Simulation summary

When NiAs-type titanium(II) sulfide (+2.25% biaxial strain in the (0001) plane) is calculated with PW91, the density of states N(E) averaged over approximately EF ± 0.2 eV is 0.693 states/eV per atom and the Fermi-surface average of vF is 2.818 10⁵ m/s.
When AgZn3 [P-6m2, no. 187] (+3.6% biaxial strain in the (0001) plane, other dimensions held) is calculated with PBE (remark: doubtful), the density of states N(E) averaged over approximately EF ± 0.2 eV is 0.247 states/eV per atom, the Fermi-surface average of vF is 11.19 10⁵ m/s, the total energy per atom referenced to zero strain is 16.49 meV/atom and the half-trace of the in-plane stress tensor (compression negative) is 5.314 GPa.
We ran r2SCAN on Ag3Zn3Ge2 [Pmm2, no. 25] (+0.8% biaxial strain in the (001) plane) and found that its density of states N(E) averaged over approximately EF ± 0.2 eV is 0.313 states/eV per atom, its total energy per atom referenced to zero strain is 0.604 meV/atom and its half-trace of the in-plane stress tensor (compression negative) is 0.588 GPa.
We ran rSCAN on TiTaCu6 [Pmm2] and found that its density of states N(E) averaged over approximately EF ± 0.2 eV is 0.453 states/eV per atom.
We ran WC on Ir2Pd2Si3Ge [Pm, no. 6] and found that its density of states N(E) averaged over approximately EF ± 0.2 eV is 0.189 states/eV per atom.
When V2ZrSi2 [I4/mmm, no. 139] is calculated with PBE, the density of states N(E) averaged over approximately EF ± 0.2 eV is 0.549 states/eV per atom.
We ran PBEsol on CoCu2 [P-3m1, no. 164] and found that its density of states N(E) averaged over approximately EF ± 0.2 eV is 0.784 states/eV per atom, its Fermi-surface average of vF is 3.870 10⁵ m/s, its spin polarization around the Fermi energy is -54.38 %, its highest spin moment of any atom is 1.462 μB, its isotropically averaged Drude plasma energy is 6.580 eV and its intraband plasma energy for polarisation parallel to the basal plane is 6.671 eV.
We ran PBE on Hf2ZrTi2N5 [Imm2, no. 44] (+1.6% biaxial strain in the (100) plane) and found that its density of states N(E) averaged over approximately EF ± 0.2 eV is 0.412 states/eV per atom, its total energy per atom referenced to zero strain is 9.021 meV/atom and its half-trace of the in-plane stress tensor (compression negative) is 8.105 GPa.
When CeAsP [P4/nmm, no. 129] is calculated with PBE+D3 (remark: doubtful), the density of states N(E) averaged over approximately EF ± 0.2 eV is 0.551 states/eV per atom.
We ran PBEsol on hexagonal close-packed sodium and found that its density of states N(E) averaged over approximately EF ± 0.2 eV is 0.465 states/eV per atom, its Fermi-surface average of vF is 10.62 10⁵ m/s, its G_Hill is 2.49 GPa, its Young's modulus (Voigt–Reuss–Hill average) is 6.76 GPa, its elastic constant C11 is 11.99 GPa and its elastic constant C12 is 8.76 GPa. Experimentally, Na (Im-3m) has a shear modulus of 2.53 GPa. Experimentally, Na (bcc, Im-3m) has a Young's modulus of 6.8 GPa (298 K).
We ran PBE on Pd [Fm-3m] and found that its density of states N(E) averaged over approximately EF ± 0.2 eV is 2.255 states/eV per atom, its Fermi-surface average of vF is 2.797 10⁵ m/s, its G_Hill is 44.73 GPa, its Young's modulus (Voigt–Reuss–Hill average) is 123.5 GPa, its elastic constant C11 is 206.7 GPa and its elastic constant C12 is 155.8 GPa. In experiments on it, the shear modulus is 44.1 GPa (polycrystal, 293 K), the Young's modulus is 117 GPa (99.5% purity), the C11 is 227.1 GPa (fcc, 298 K) and the C12 is 176.1 GPa (0 K, adiabatic).
We ran PBE on Fe2GaP [P21, no. 4] (+4.5% biaxial strain in the (001) plane) and found that its density of states N(E) averaged over approximately EF ± 0.2 eV is 0.667 states/eV per atom, its spin polarization around the Fermi energy is -59.75 % and its highest spin moment of any atom is 1.109 μB.